DFT results

We ran r2SCAN+rVV10 on the band of the rock of CH2 bonded to two C (mixed with the C-C stretch of CH2 bonded to two C; the 3rd highest in wavenumber of 5 such; one mode per cell) at the reacting site after the step O-H* + Ir(EtCp)(cod) → O-Ir(cod)* + EtCpH (cod = 1,5-cyclooctadiene) on alpha-cristobalite SiO₂ (101) surface carrying 4.9 × 10¹⁴ single silanols/cm² (cell covering 1.6 square nanometres) (remark: the product may have lower forms) and found that its band composition (share of the assigned motion) is 30 %.